Q: What does HSE give for monoclinic strontium vanadium oxide (SrVO3) [P21/m]?
A: The total magnetic moment per atom is 0.20 Bohr magnetons per atom.

Q: What does MS-B86bl give for monoclinic intermetallic AgRh3Ni3Pt2 [Cm]?
A: The total magnetic moment per atom is 0.55 Bohr magnetons per atom.

Q: What does HSE give for FeZn2 [I41/amd]?
A: The total magnetic moment per atom is 0.91 Bohr magnetons per atom.

Q: What does r²SCAN give for Mn2Pd12BiSb [I4/mmm]?
A: The total magnetic moment per atom is 0.62 Bohr magnetons per atom.

Q: What does HSE give for monoclinic MnPtSe3S [Pm]?
A: The total magnetic moment per atom is 0.50 Bohr magnetons per atom.

Task: estimate the r²SCAN result for tetragonal barium strontium rhenium oxide (BaSr2ReO6) [I4/m].
Answer: total magnetic moment per atom 0.10 Bohr magnetons per atom

Q: What does HSE give for monoclinic Na2MoCl2F4 [C2/m]?
A: The total magnetic moment per atom is 0.22 Bohr magnetons per atom.

Task: estimate the TM result for a (101)-oriented tetragonal intermetallic Mn2Pd3 surface [I4/mmm] (thickness t = 9.0 Å) (remark: not the ground state).
Answer: total magnetic moment per atom 1.87 Bohr magnetons per atom

Task: estimate the GGA-PBEsol result for the (10-11) surface of TiCo6Si6 [P6/mmm] (7.3 Å film).
Answer: total magnetic moment per atom 0.00 Bohr magnetons per atom

Task: estimate the r²SCAN result for the (101) surface of Pd5Ni [P4/mmm] (5.3 Å film).
Answer: total magnetic moment per atom 0.50 Bohr magnetons per atom

Task: estimate the GGA-PBEsol result for the (110) surface of PdNi4 [I4/m] (12.0 Å film).
Answer: total magnetic moment per atom 0.61 Bohr magnetons per atom

Q: What does GGA-PBEsol give for the (100) surface of Mn5Co [Cmmm] (3.5 Å film)?
A: The total magnetic moment per atom is 3.14 Bohr magnetons per atom.

Q: What does HSE give for a (110)-oriented cubic intermetallic TaRhCoZn surface [F-43m] (thickness t = 4.2 Å)?
A: The total magnetic moment per atom is 0.18 Bohr magnetons per atom.

Task: estimate the r²SCAN result for a two-dimensional structure of monoclinic niobium rhenium selenide (Nb3ReSe8) [Cm] (1-layer).
Answer: total magnetic moment per atom 0.16 Bohr magnetons per atom

Task: estimate the r²SCAN result for a (111) slab of CmPd3 (roughly 7 Å in thickness, zirconium in place of the outermost curium).
Answer: total magnetic moment per atom 0.58 Bohr magnetons per atom

Task: estimate the HSE result for a (0001) slab of intermetallic CoPd (≈8-Å-thick layer, film plane {111} in the underlying cubic frame, outermost Pd exchanged for Ag).
Answer: total magnetic moment per atom 1.02 Bohr magnetons per atom

Task: estimate the HSE result for a (100) film of Sr2Pd2Ga (about 10 Å thick (on the ordered crystal's own axes), with Eu for the outermost Sr).
Answer: total magnetic moment per atom 1.44 Bohr magnetons per atom

Task: estimate the LDA result for a (010)-oriented monoclinic intermetallic CaMn2Bi2 surface [P21/m] (thickness t = 4.0 Å) (remark: not the ground state).
Answer: total magnetic moment per atom 1.70 Bohr magnetons per atom

Task: estimate the r²SCAN result for a (101)-oriented tetragonal intermetallic Pt2Ni3 surface [I4/mmm] (thickness t = 7.9 Å).
Answer: total magnetic moment per atom 0.65 Bohr magnetons per atom

Task: estimate the PBEsol+SOC result for cubic intermetallic Co7Pt [Fm-3m].
Answer: total magnetic moment per atom 1.49 Bohr magnetons per atom

Task: estimate the HSE result for a (001)-oriented triclinic intermetallic MnIr2Ni6 surface [P-1] (thickness t = 10.8 Å) (remark: not the ground state).
Answer: total magnetic moment per atom 1.11 Bohr magnetons per atom

Q: What does PBEsol+U give for a (010) slab of calcium manganese oxide (Ca2MnO4) (thickness t ≈ 14 Å (ordered-cell indices))?
A: The total magnetic moment per atom is 0.43 Bohr magnetons per atom.

Q: What does GGA-PBEsol give for a (110)-oriented monoclinic intermetallic W2Co3Pt4 surface [C2/m] (thickness t = 10.3 Å)?
A: The total magnetic moment per atom is 0.31 Bohr magnetons per atom.

Q: What does HSE give for a (100)-oriented surface of monoclinic strontium vanadium oxide (SrV3O8) [C2/m] (thickness t = 4.3 Å)?
A: The total magnetic moment per atom is 0.08 Bohr magnetons per atom.

Task: estimate the GGA-PBEsol result for orthorhombic intermetallic Ta3FeIr4 [Cmmm].
Answer: total magnetic moment per atom 0.11 Bohr magnetons per atom

Q: What does r²SCAN give for TaCo2Ga [Fm-3m]?
A: The total magnetic moment per atom is 0.50 Bohr magnetons per atom.

Q: What does GGA-PBEsol give for a (101)-oriented tetragonal intermetallic MnFe2Co3 surface [P4/mmm] (thickness t = 10.7 Å)?
A: The total magnetic moment per atom is 2.33 Bohr magnetons per atom.

Q: What does BEEF-vdW give for a (0001) film of Ti6Bi2N (about 14 Å thick (on the ordered crystal's own axes), with Sc for the outermost Bi)?
A: The total magnetic moment per atom is 0.20 Bohr magnetons per atom.

Q: What does HISS give for a (11-20)-oriented surface of rhombohedral gadolinium copper oxide (GdCuO2) [R-3m] (thickness t = 5.4 Å)?
A: The total magnetic moment per atom is 1.75 Bohr magnetons per atom.

Task: estimate the GGA-PBEsol result for a (110)-oriented tetragonal intermetallic Nb4Mo3Cr surface [P4/mmm] (thickness t = 6.7 Å).
Answer: total magnetic moment per atom 0.10 Bohr magnetons per atom

Q: What does GGA-PBEsol give for a (001)-oriented tetragonal intermetallic MnNi2 surface [I41/amd] (thickness t = 21.5 Å)?
A: The total magnetic moment per atom is 1.44 Bohr magnetons per atom.

Q: What does GGA-PBEsol give for a (100)-oriented surface of orthorhombic gadolinium nickel oxide (GdNiO3) [Pnma] (thickness t = 8.2 Å)?
A: The total magnetic moment per atom is 1.46 Bohr magnetons per atom.